Computed values

Crystal & Case & Theory & Shortest nonbonded distance from adsorbate C to surface In [Å] & Largest change in Pt-C bond length on adsorption [Å] & Largest change in C-C bond length on adsorption [Å] \\
\hline
Pt(MeCp)Me3 adsorbed on fluorinated bixbyite In2O3(111), with 3.4 bridging F per nm² & associative (non-dissociative) adsorption at 0.56 nm⁻² & r2SCAN+rVV10 & 3.02 & 0.067 & 0.012 \\